compound  space group  case  functional  remark  result
HfSiO4  I41/amd  F on O's site next to interstitial H, charge -1, spin 1/2, about C1 symmetry, nucleus: Si with 1 H at 1.47 Å, 3 O at 1.65 to 1.67 Å and 1 F at 1.98 Å, 3.59 Å from the atom with the most spin  hybrid DFT (HSE06)  this charge is never the stable one; the isotropic part lacks core polarization  isotropic ²⁹Si hyperfine coupling a -124 MHz; axial ²⁹Si hyperfine coupling b (A∥ = a + 2b) -3.01 MHz
zinc-blende GaAs  F-43m  Zr on Ga's site, net spin 0 μB at charge +1 and 1 μB at charge 0  hybrid DFT (HSE06)  such barriers missed their lab check, and real ones can be far lower  classical capture barrier from the configuration-coordinate curves (electron capture at charge +1) 0.16 eV; Marcus capture barrier (electron capture at charge +1) 0.15 eV
bilayer of MoSiGeN4 (N-Si-N-Mo-N-Ge-N from the bottom) on WSi2N4 in AbBcBbA BaAcAaB stacking  -  atomic planes listed from the bottom, A/B/C for anions, layers strained to share one in-plane unit cell  HSE06 on r2SCAN+rVV10 geometries  not checked against measurements  valence band maximum relative to the vacuum above (at Γ) -6.040 eV; share of the valence band maximum on layer 1 from the bottom 97 %; share of the valence band maximum on layer 2 from the bottom 3 %; conduction band minimum relative to the vacuum above (at K) -4.216 eV; share of the conduction band minimum on layer 1 from the bottom 0.00 %; share of the conduction band minimum on layer 2 from the bottom 100 %
Si(100)-2×1 fully terminated by H–Si–Si–H dimers  -  reaction Si-H* + Pt(acac)2 → Si-Pt(acac)* + Hacac (ligand exchange on a hydrogen-ended surface), calculated in a cell of 1.18 square nanometers  r2SCAN+rVV10  its k-points omit Γ, so the gap may be too wide  calculated gap of the thin slab with its surface states (before the step) 1.69 eV; calculated gap of the thin slab with its surface states (after the step, with any gaseous product gone) 1.51 eV
amorphous ternary oxide containing indium and gallium in a mole ratio of 1 to 5  -  O atom (bonded to 2 In and 2 Ga; 2.95 Å from the defect) at interstitial H (charge +1; as a hydroxyl; nearest metals Ga at 2.4 Å, Ga at 2.6 Å, Ga at 2.7 Å, In at 2.8 Å and In at 2.9 Å)  LAK on r2SCAN geometries  such values missed their lab check; a learned potential made the glass; the sign means little, as η is near 1  quadrupole coupling C_Q of ¹⁷O -1.93 MHz
amorphous In-Zn oxide (In:Zn = 1:3)  -  In atom (bonded to 5 O; to 6 O without the defect; 2.65 Å from the defect) at an O vacancy (charge +2; the missing O was bonded to 1 In and 3 Zn; nearest metals Zn at 2.2 Å, Zn at 2.4 Å, Zn at 2.4 Å, In at 2.6 Å and Zn at 3.1 Å)  DFT (r2SCAN)  such values missed their lab check, which had only other elements; a learned potential made the glass  quadrupole coupling C_Q of ¹¹⁵In 140 MHz; field-gradient asymmetry η 0.09
tetragonal SrTiO3  #140  point defect Rh_Ti, net magnetization 1 μB (q = 0), 0 μB (q = -1)  DD-r2SCAN  depends on the cell's size; may include a distortion of the host itself; such values missed their lab check  emission width at 0 K (electron capture at charge 0) 0.54 eV
ordered In0.5Al0.5P  #115  point defect Nb_In  r2SCAN with HSE06 band edges  -  zero phonon line (electron capture at charge +1) 1.32 eV; relaxation energy (electron capture at charge +1) 0.14 eV; mean phonon energy (electron capture at charge +1) 36 meV; lower bound on the Huang Rhys factor (electron capture at charge +1) 4.0; classical barrier to nonradiative capture (electron capture at charge +1) 2.46 eV; emission width at 300 K (electron capture at charge +1) 0.22 eV
gaseous VCp(OH)  -  name: (cyclopentadienyl)(hydroxo)vanadium  CCSD(T)//ωB97X-D3(BJ)  not checked against measurements  vertical ionization energy 7.08 eV; adiabatic ionization energy 6.94 eV
hydroxylated monoclinic ZrO2(-111) surface with a bridging OH density of 4.5 nm⁻²  -  reaction O-H* + AlMe2Cl → O-AlMeCl* + CH4 (first ligand exchange), cell cross-section 1.33 nm² parallel to the surface  transition-state theory on RPBE//r2SCAN+rVV10  r2SCAN+rVV10 missed its lab check on barriers; a lower path may exist  log10 of the rate constant of crossing the barrier in s⁻¹ (from the adsorbed state, 100 °C) 1.8; log10 of the rate constant of crossing the barrier in s⁻¹ (from the adsorbed state, 200 °C) 4.0; log10 of the rate constant of crossing the barrier in s⁻¹ (from the adsorbed state, 300 °C) 5.5; log10 of the rate constant of crossing the barrier in s⁻¹ (from the adsorbed state, 400 °C) 6.5
single arsenic vacancy near the interface of fully strained In0.5Al0.5As on (001)-oriented In0.5Ga0.5As  -  0.7 Å into the In0.5Ga0.5As from interface 1, at a site bonded to 1 Al + 1 Ga + 2 In  hybrid DFT (HSE06)  one site in one model; one charge is only metastable; this method missed its lab check; includes rebonding  vertical level above valence band of In0.5Ga0.5As (charge 0 to -1) 1.11 eV; relaxation energy after the vertical transition (charge 0 to -1) 0.40 eV; vertical level above valence band of In0.5Ga0.5As (charge -1 to 0) 0.38 eV; relaxation energy after the vertical transition (charge -1 to 0) 0.32 eV; mass-weighted displacement ΔQ between the charge states (0/-1) 8.2 amu^½ Å
V_O+NH near the interface of amorphous Al2O3 on amorphous InGaZnO4  -  within non-crystalline Al2O3, 0.4 Å from interface no. 2  hybrid DFT (HSE06)  one site in one model; the passivant doesn't stay bonded at the defect; includes a wider rearrangement of the stack; an unsure charge correction; this method missed its lab check  transition level above valence band of amorphous InGaZnO4 (+6/+5) 1.05 eV; transition level above valence band of amorphous InGaZnO4 (+5/0) 1.91 eV
amorphous ternary oxide containing gallium and zinc in a mole ratio of 5 to 1  -  O atom (neighbours Ga at 1.82 Å (which has 4 O), Ga at 1.90 Å (4 O), Zn at 2.03 Å (4 O)), quenched structure 4, no defects  HSE06 ΔSCF on r2SCAN geometries  not checked against measurements; a learned potential made the glass  core-level O 1s binding-energy shift (relative to its element's mean in the defect-free film) 0.01 eV
hexagonal BN  -  C_N-C_B complex, at the measured lattice, charge -1, spin 1/2, about C2v symmetry, nucleus: B with 3 N at 1.44 to 1.46 Å, 4.35 Å from the atom with the most spin  hybrid DFT (HSE06)  in a test radical the isotropic part was over 25% off the all-electron value  principal ¹¹B hyperfine value (smallest in size) 0.36 MHz; principal ¹¹B hyperfine value (middle in size) 1.10 MHz; principal ¹¹B hyperfine value (largest in size) 3.88 MHz; core-polarization part of the isotropic ¹¹B hyperfine coupling -1.86 MHz
the gas-phase dissociative ionization e⁻ + Co(NH2)(cod) → Co(cod) + NH2⁺ + 2 e⁻  -  cod: 1,5-cyclooctadiene  B2GP-PLYP-D3(BJ)//ωB97X-D3(BJ)  not checked against measurements; spin-contaminated  thermochemical threshold energy at 0 K 14.26 eV
hydroxyl-covered MgO(111) bearing 13.1 bridge-bonded OH per nm²  -  Cl atom (bonded to B; accepting 2 H bonds from O; one of 3 alike) of intact adsorbed BCl3, areal coverage of 1.09 per square nanometer  r2SCAN ΔSCF on r2SCAN+rVV10 geometries  its lab check passed, but had no case like this; a bond of the surface opens  core-level Cl 2p3/2 binding energy (from the vacuum level of the adsorbate-free surface, calibrated to one measured line) 201.70 eV
Ta-site Pd in amorphous Ir45Ta55  -  avg. over sites  PBEsol on r2SCAN geometries  not checked against measurements; a learned potential made the glass; only 2 sites gave a value  substitution energy (against bulk Pd and bulk Ta) 0.04 eV
amorphous ternary oxide containing indium and gallium in a mole ratio of 1 to 1  -  O atom (neighbours Ga at 1.96 Å (which has 5 O), In at 2.15 Å (5 O), In at 2.21 Å (4 O), In at 2.31 Å (6 O); 2.65 Å from the defect) at an O vacancy holding one H (charge +1; as H on metal; the missing O was bonded to 2 In and 1 Ga; nearest metals Ga at 1.7 Å, In at 2.2 Å, In at 2.3 Å, In at 3.6 Å and In at 3.7 Å)  r2SCAN ΔSCF  not checked against measurements; a learned potential made the glass; without the cell's charged background, about 0.2 eV higher per unit of positive charge  core-level O 1s binding-energy shift (relative to its element's mean in the defect-free film) 0.90 eV
β-Si3N4(0001) with 6.0 OH and 6.0 NH per nm²  -  F atom (bonded to Mo; accepting 2 H bonds from N) of intact adsorbed MoF6, coverage 0.67 per nm²  HSE06 ΔSCF on r2SCAN+rVV10 geometries  its lab check passed, but had no case like this; the surface is metastable, as it has a lower form; a bond of the surface opens; less sure, as electrons probably drifted into a level that the hole pulls down  core-level F 1s binding energy (from the vacuum level of the adsorbate-free surface, calibrated to one measured line) 689.67 eV
amorphous In-Ga-Zn oxide (In:Ga:Zn = 1:1:2)  -  O atom (neighbours Zn at 1.97 Å (which has 4 O), Zn at 2.07 Å (5 O), In at 2.13 Å (6 O), In at 2.29 Å (6 O)), defect-free, quenched sample 8, 1 eV broadening, energy scale calibrated to ZnO's measured peak  LAK with a full core hole on r2SCAN geometries  not checked against measurements; a learned potential made the glass  peak cross-section of the O K-edge absorption (1st of 3 peaks) 1.12 Mb; peak cross-section of the O K-edge absorption (2nd of 3 peaks) 0.76 Mb; peak cross-section of the O K-edge absorption (3rd of 3 peaks) 0.39 Mb
the reactant complex of the gas-phase abstraction Cu(P(CH3)3)(acac) + OH → Cu(CH3C(O)CHC(CH2)O)(P(CH3)3) + H2O  -  doublet; acac: acetylacetonate  ωB97M-V//ωB97X-D3(BJ)  not checked against measurements  enthalpy at 298 K relative to the separated reactants -191.9 kJ/mol
α-cristobalite SiO2(101) terminated by 4.9 non-geminal single silanol groups per nm²  -  reaction O-H* + Co(iPr-amd)2 → O-Co(iPr-amd)* + HiPr-amd (first ligand exchange; iPr-amd = N,N'-diisopropylacetamidinato), cell cross-section 1.63 nm² parallel to the surface  HSE06-D3(BJ)//r2SCAN+rVV10  r2SCAN+rVV10 missed its lab check on barriers; a spin crossing wasn't calculated  transition-state energy (relative to the separated reactants) -1.10 eV; reverse barrier (from the adsorbed products) 0.87 eV; overall barrier (largest rise from any state to a later one, desorption included) 1.39 eV
P63mc phase of GaN incorporating 1.2×10²¹ Zr atoms per cm³ in place of 2.78% of its Ga atoms  -  periodically repeated neutral dopants, lattice constants fixed at the undoped r2SCAN values, no SOC  DFT (r2SCAN)  the same calculation in HSE06 missed its lab check  calculated change in the band gap (undoped host with as many electrons in jellium) -0.023 eV; rise of the absorption edge (undoped host with as many electrons in jellium) 1.509 eV; optical effective mass (undoped host with as many electrons in jellium) 0.462 m_e; unscreened plasma energy (undoped host with as many electrons in jellium) 1.91 eV
corundum (Al2O3)  -  Ge_Al-Ca_Al complex, charge -1, spin 1/2, about C3 symmetry, nucleus: Ca with 6 O at 2.07 to 2.29 Å, part of the defect, 2.88 Å from the atom with the most spin  PBEsol on HSE06 geometries  this charge is never the stable one  quadrupole coupling eQVzz/h of ⁴³Ca -5.06 MHz; net spin on the atom (in its Voronoi cell) -0.001 electrons